r2SCAN run on orthorhombic antipolar polymorph of HfO2 with Pbca symmetry, pinned to the (111) surface mesh of the polar phase at 0% biaxial strain, own lowest-energy film orientation (remark: not checked against measurements) finished: calculated band-gap energy = 4.9 eV
LDA run on tetragonal (P42/nmc) ZrO2:Lu with Lu at a cation-site fraction of 6.25% and compensating V_O at an O-site fraction of 1.56%, on a (001) polar-phase template at 0% epitaxial strain, in its own energetically favored orientation, one Zr30Lu2O63 quasirandom configuration (remark: not checked against measurements) finished: calculated band-gap energy (counting any defect levels) = 3.9 eV
HSE06 on r²SCAN+rVV10 geometries run on antipolar Pbca ZrO2 with a cation-site Ge fraction of 6.25% and an uncompensated O-site vacancy fraction of 3.12%, zero stress, one Zr30Ge2O62 special quasirandom structure (SQS) (remark: not checked against measurements) finished: calculated band-gap energy (counting any defect levels) = 3.6 eV
PBEsol run on zb-Al0.67Sc0.33N:Lu with Lu on 8.33% of cation sites, zero stress, one Al28Sc16Lu4N48 special quasirandom structure (SQS) (remark: the same calculation in HSE06 missed its lab check) finished: calculated band-gap energy (counting any defect levels) = 2.6 eV
r2SCAN run on (In, Gd)-codoped w-AlN with In on 16.7% and Gd on 16.7% of cation sites, zero stress, one Al32In8Gd8N48 special quasirandom structure (SQS) (remark: the same calculation in HSE06 missed its lab check; 4f levels left out) finished: calculated band-gap energy (counting any defect levels) = 2.6 eV
r2SCAN run on polar Pca2₁ phase of Hf0.5Zr0.5O2 with 6.25 cat.% Sc and compensating vacancies on 1.56% of O sites, (111) film, εxx = εyy = -2%, single SQS cell (Hf15Zr15Sc2O63) (remark: not checked against measurements) finished: calculated band-gap energy (counting any defect levels) = 3.9 eV
HSE06 on r²SCAN+rVV10 geometries run on an NbOI2-type monolayer of NbOCl2, at +2% strain along the metal-oxygen chain axis with the other axis held, relaxed from a polar start (remark: not checked against measurements) finished: calculated band-gap energy = 2.0 eV
HSE06 run on Hf0.5Zr0.5O2:Lu (12.5 cat%) in the monoclinic P21/c phase with compensating V_O on 3.12% of sites, zero stress, one Hf14Zr14Lu4O62 special quasirandom structure (SQS) (remark: not checked against measurements) finished: calculated band-gap energy (counting any defect levels) = 5.2 eV
HSE06 on r²SCAN+rVV10 geometries run on orthorhombic antipolar Hf0.5Zr0.5O2 (space group No. 61, Pbca) containing beryllium on 9.38% of its cation sites and charge-balancing oxygen vacancies on 4.69% of its O sites, zero stress, one Zr15Hf14Be3O61 special quasirandom structure (SQS) (remark: not checked against measurements) finished: calculated band-gap energy (counting any defect levels) = 5.4 eV
HSE06 on r²SCAN+rVV10 geometries run on polar Pca2₁ phase of ZrO2 with 12.5 cat.% La and compensating vacancies on 3.12% of O sites, zero stress, one Zr28La4O62 special quasirandom structure (SQS) (remark: not checked against measurements; the polar phase is strongly distorted) finished: calculated band-gap energy (counting any defect levels) = 5.2 eV
HSE06 on r²SCAN+rVV10 geometries run on tetragonal (P42/nmc) ZrO2:Bi with Bi at a cation-site fraction of 6.25% and compensating V_O at an O-site fraction of 1.56%, zero stress, one Zr30Bi2O63 special quasirandom structure (SQS) (remark: not checked against measurements) finished: calculated band-gap energy (counting any defect levels) = 4.4 eV
r²SCAN+rVV10 run on m-ZrO2 (space group P21/c) with substitutional Al at 6.25% and Ge at 3.12% of cation sites plus charge-compensating vacancies at 1.56% of O sites, zero stress, one Zr29Al2GeO63 special quasirandom structure (SQS) (remark: not checked against measurements) finished: calculated band-gap energy (counting any defect levels) = 4.0 eV